DFT results

* luzonite-type In3GaAs4 (space group P-43m), +3% biaxial strain in the (001) plane: DFT-PBE strain-induced change in total energy 10.93 meV/atom, mean in-plane normal stress in the tension-positive convention 2.024 GPa